DFT results

Within r2SCAN shifted to the HSE06 gap, weberite-type Na₂ZnAlF₇ is found to have a direct absorption onset at α = 1 μm⁻¹ of 8.68 eV, a computed absorption threshold measured from the band-gap energy of 1.31 eV, a direct absorption onset at α = 10 μm⁻¹ of 9.47 eV, a coefficient of direct absorption for 589 nm light of 0.00 per μm and an ideal PCE at 0.5 μm absorber thickness (direct transitions only) of 0.0 %. Within r2SCAN+rVV10, Rb₂CuCl₅ (I4mm) is found to have a hole effective mass m_h* in the (001) plane of 3.3 m_e and an effective mass of holes in the c direction of 1.8 m_e.